{"compound": "SiO2-covered Si(001)", "system": "Si atom (bonded to 1 O at 1.64 Å and 3 Si at 2.34 to 2.43 Å; bonded to the added O; 0.7 Å into the Si from the interface) at a Si dangling bond (backed by three Si, a model of the Pb1 centre) with added OH (charge 0; 0.5 Å into the amorphous SiO2 from the interface) in a stack", "method": "r2SCAN ΔSCF on HSE06 geometries", "remark": "atoms' shifts narrowly missed their lab check; one small model of the interface; the frozen core made Si's shifts 12% too large in test molecules", "defect-induced shift in the Si 2p binding energy of the same atom [eV]": 0.62}
{"compound": "nitrided SiO2 on the (0001) and (000-1) faces of 4H-SiC", "system": "Si atom (bonded to 3 O at 1.61 to 1.64 Å and 1 Si at 2.57 Å; 1.3 Å from the defect's centre; 4.9 Å into the amorphous SiO2 from the interface at the Si face (0001) of 4H-SiC) at an O vacancy (charge 0; 4.6 Å into the amorphous SiO2 from the interface at the Si face (0001) of 4H-SiC) in a stack", "method": "HSE06 ΔSCF", "remark": "atoms' shifts narrowly missed their lab check; one small model of the interface; the frozen core made Si's shifts 12% too large in test molecules", "defect-induced shift in the Si 2p binding energy of the same atom [eV]": -0.63}
{"compound": "Si3N4-covered Si(001)", "system": "Si atom (bonded to 1 H at 1.46 Å and 3 N at 1.68 to 1.72 Å; 1.9 Å into the amorphous Si3N4 from the interface) in a stack", "method": "r2SCAN ΔSCF on HSE06 geometries", "remark": "atoms' shifts narrowly missed their lab check; one small model of the interface; the frozen core made Si's shifts 12% too large in test molecules; includes this model's interface dipole", "core-level shift (CLS) of Si 2p from its mean binding energy at interior sites of the silicon layer [eV]": 1.67}
{"compound": "Si-I", "system": "hydrogen interstitial neighboring substitutional platinum (H_i–Pt_Si), charge -1, atom: Si with 3 Si at 2.32 to 2.34 Å and 1 Pt at 2.36 Å, 2.4 Å from the defect", "method": "r2SCAN ΔSCF", "remark": "such values missed their lab check; the ground state's spin is unsure; one k-point can split like atoms by about 0.3 eV; the frozen core may make Si's shifts 10 to 20% too large", "ΔBE(Si 2p) vs. defect-free bulk [eV]": -0.79, "initial-state component of the silicon 2p XPS chemical shift, referenced to the defect-free host [eV]": -0.72, "screening contribution to the Si 2p binding-energy shift with respect to the pristine crystal [eV]": -0.07}